formula & case & method & result \\
\hline
Ce:ZrO$_{2}$ in the antipolar Pbca phase, 6.25 cation% Ce & clamped to the polar phase's (111) plane at 0% biaxial strain, in its own lowest orientation, one quasi-random Zr30Ce2O64 cell & r2SCAN+rVV10 & mean net Bader charge of Ce 2.41 e; mean net Bader charge of Zr 2.69 e; mean net Bader charge of O -1.34 e \\
antipolar orthorhombic (Pbca) HfO2 with Ce on 6.25% of the cation sites & clamped to the polar phase's (001) plane at -1% biaxial strain, in its own lowest orientation, one quasi-random Hf30Ce2O64 cell & r2SCAN+rVV10 & mean net Bader charge of Ce 2.41 e; mean net Bader charge of Hf 2.73 e; mean net Bader charge of O -1.35 e \\